First-principles data

* SnCSi6 (space group R3m), Bi on the Sn site, 1/4 substitution: LDA (remark: doubtful: it includes the strain energy of another functional's geometry) substitutional energy 0.97 eV
* c-Si, substitutional Al, 1/54 substitution: PET-OMat-S (machine-learned potential) substitutional energy 0.65 eV
* InPd (space group R-3m), Sn on the In site, 1/16 substitution: PET-MAD-S 1.6 (machine-learned potential) substitutional energy 0.21 eV
* TaSeTe (space group P-6m2), Bi on the Ta site (next to 6 Te), 1/8 substitution: rev-vdW-DF2 substitutional energy 2.13 eV
* WO3 (space group Pmmn), Ta on the W site, doped at 1 in 8, biaxially strained by -1% in the (100) plane: LDA (remark: doubtful: it includes the strain energy of another functional's geometry) substitutional energy -0.59 eV
* GeSi7 (space group Pm), P on the Si site (site 1 of 7), 1/28 substitution: LAK (remark: doubtful: it includes the strain energy of another functional's geometry) substitutional energy 0.61 eV
* MoWSTe3 (space group P3m1), vanadium on the Mo site, 1/4 substitution: LDA (remark: doubtful: it includes the strain energy of another functional's geometry) substitutional energy 0.16 eV
* Hf2S3Se (space group P3m1), Lu on the Hf site (next to 6 S), 1/8 substitution: PBE+D3(BJ) substitutional energy 0.31 eV
* SnSi2N4 (space group P21/m), Sb on the Si site (site 2 of 2), 1/8 substitution: PET-OMat-S (machine-learned potential) substitutional energy 5.23 eV
* SnPbSe2 (space group R-3m), Bi on the Pb site, 1/7 substitution: MACE-MPA-0 (machine-learned potential) substitutional energy 0.54 eV
* Hf2CO (space group R-3m), Nb on the Hf site, 1/14 substitution: GGA-PBEsol substitutional energy 1.10 eV
* Ti3WC4 (space group R-3m), Zr on the Ti site (site 2 of 2), 1/12 substitution: r²SCAN substitutional energy 0.57 eV
* NaBeAs (space group P63/mmc), B substituting for Be, 1 in 8: LDA (remark: doubtful) substitutional energy 1.75 eV
* PbGe (space group P3m1), Bi on the Pb site (site 1 of 3), 1/12 substitution: GGA-PBEsol substitutional energy 0.22 eV
* Ga5CoY (space group P4/mmm), Ni on the Co site, 1/4 substitution: r2SCAN+rVV10 substitutional energy -0.23 eV
* WMoSeTe3 (space group P-3m1), Cl substituting for Te (site 2 of 3), 1 in 18: SevenNet-l3i5 (machine-learned potential) (remark: doubtful: it includes the strain energy of another functional's geometry) substitutional energy -0.28 eV
* SnSSe (space group P3m1), Bi on the Se site (site 1 of 2), 1/8 substitution: SCAN (remark: doubtful: it includes the strain energy of another functional's geometry) substitutional energy 1.60 eV
* Si3CSn2 (space group P3m1), Co on the Si site (next to 1 Si and 3 Sn), 1/12 substitution: LAK (remark: doubtful: it includes the strain energy of another functional's geometry) substitutional energy 1.51 eV
* PaSO (space group F-43m), As on the S site, 1/8 substitution: PET-OMat-S (machine-learned potential) substitutional energy 1.84 eV
* Nb5C2N3 (space group Cm), Hf on the Nb site (site 3 of 5), 1/15 substitution: GGA-PBE substitutional energy 0.21 eV
* Mo2STe3 (space group P3m1), Sb on the S site, 1/4 substitution: rev-vdW-DF2 substitutional energy 1.70 eV
* α-GaLiO2 (space group R-3m), F on the O site, 1/14 substitution: GGA-PBEsol substitutional energy 1.68 eV
* rock-salt TiC (space group Fm-3m), Mn substituting for Ti, 1 in 16: PET-OMat-S (machine-learned potential) substitutional energy 2.47 eV
* Al2GaInO6 (space group R3), Sn on the Ga site, 1/4 substitution: LDA (remark: doubtful: it includes the strain energy of another functional's geometry) substitutional energy 2.54 eV
* HfSiC2 (space group P3m1), Al on the Si site (site 3 of 3), 1/9 substitution: GGA-PBEsol substitutional energy 1.20 eV
* β-BiI, Si on the Bi site (3-fold site), 1/12 substitution: MACE-MPA-0+D3(BJ) (machine-learned potential) substitutional energy 1.34 eV
* Zn3BeS4 (space group P3m1), Cl on the S site (site 2 of 4), 1/16 substitution: r²SCAN (remark: doubtful: the cell, or its vacuum, may be too small for this result) substitutional energy 1.65 eV
* CdBr2, In on the Cd site in a sheet, 1/12 substitution: PET-OMat-S (machine-learned potential) substitutional energy 0.72 eV
* AlGa3O6 (space group Cm), Pb on the Ga site (site 2 of 3), 1/9 substitution: RPBE (remark: doubtful: it includes the strain energy of another functional's geometry) substitutional energy 3.84 eV
* 4H-SiC, N on the C site (site 2 of 2), 1/16 substitution: SevenNet-l3i5+D3(BJ) (machine-learned potential) substitutional energy -1.09 eV
* AlGaInP3 (space group P3m1), Ge on the In site, 1/4 substitution: r2SCAN+D3(BJ) (remark: doubtful: it includes the strain energy of another functional's geometry) substitutional energy 1.45 eV
* Al6NbTi (space group Cmmm), vanadium on the Nb site, 1/4 substitution: GGA-PBEsol substitutional energy 0.63 eV